Calculated properties

harmonic transition-state theory on r2SCAN+rVV10//rev-vdW-DF2 predicts that the surface reaction Al(acac)(ads) → Al(ads) + acac(ads) on Ru(10$\bar{1}$5) (acac: acetylacetonate) (remark: the same calculation in rev-vdW-DF2 missed its lab check on barriers; the barrier may be too low, as DFT didn't follow the whole path) has a log10 of the rate constant of the forward reaction in s⁻¹ at 200 °C of 0.0, a log10 of the rate constant of the forward reaction in s⁻¹ at 300 °C of 2.3, a log10 of the rate constant of the forward reaction in s⁻¹ at 400 °C of 3.9 and a log10 of the reverse rate constant in s⁻¹ at 300 °C, per site at unit coverages of 5.4.

DFT (r2SCAN) gives O vacancy decorated with 2 F atoms near the amorphous Al$_2$O$_3$/amorphous InGaZnO$_4$ interface (depth in a-InGaZnO$_4$ = 1.6 Å, relative to interface 2) (remark: one site in one model; includes a wider rearrangement of the stack; a lower structure may be missing; not checked against measurements) a binding energy of 2 F atoms relative to separate interstitials 6.3 Å into amorphous InGaZnO$_4$ (positive if bound), Fermi level at the amorphous InGaZnO$_4$ valence-band edge of -0.33 eV, a F binding energy, positive when bound, referenced to 2 separate F_i 6.3 Å into a-InGaZnO$_4$, E$_F$ at mid-gap of a-InGaZnO$_4$ of 1.22 eV and an E$_{bind}$ (>0 if bound) with respect to 2 separate F_i at 6.3 Å inside a-InGaZnO$_4$, E$_F$ at the a-InGaZnO$_4$ conduction-band minimum of 1.22 eV.

harmonic transition-state theory on RPBE//rev-vdW-DF2 gives the reaction CH3OH* → CH3* + OH* on Ir(111) precovered with 1.9 (EtCp) per nm² (1.61 nm² cell) (remark: the reactant is unbound in this method, so this means little) a log10 of the rate constant of the forward reaction in s⁻¹ at 200 °C of -12.0, a log10 of the rate constant of the forward reaction in s⁻¹ at 300 °C of -7.8 and a log10 of the rate constant of the forward reaction in s⁻¹ at 400 °C of -4.8.

rev-vdW-DF2//r2SCAN+rVV10 gives the reaction [C5H14NSi]* + HfCl4 → Cl* + [C5H14NSi]HfCl3* at a full inhibitor layer of (dimethylamino)trimethylsilane (bound by SiMe3(NMe2) → SiC5H14N* + ½ H2; 1.8 per nm²) on Pt(111) (clean surface) (in-plane cell area 1.67 nm²) (remark: not checked against measurements) an energy of the adsorbed products relative to the separated reactants of -0.62 eV.